Simulation summary

At the PBEsol+SOC level, DyAgSb2 (P4/nmm) shows a DOS within ~0.2 eV of EF of 1.805 states/eV per atom, a largest atomic spin magnetic moment of 4.510 μB and a magnitude of the largest atomic orbital magnetic moment of 2.918 μB.

At the rVV10 level, a sulfur atom occupying a chlorine lattice site (site 2 of 3) in La2H2Cl3I (P3m1) (1-in-12 replacement) shows a substitution energy of 2.96 eV.

According to HSE03, the (110) surface of W2Mo (I4/mmm) (11.1 Å film) (remark: doubtful: it includes the strain energy of another functional's geometry) has a surface energy γ of 3.56 J m⁻².

According to r2SCAN, Pt7Ni2 (P-31m) has a length of lattice vector a of 4.761 angstrom and a lattice parameter c of 6.675 angstrom.